Computed values

DFT-r2SCAN gives MnZr3O (Cmcm) a theoretical E_gap of 0.00 eV.
AK13 predicts that Sc2SnGeO5 (P3m1) has a m_h* (harmonic average over directions) of 0.323 m_0.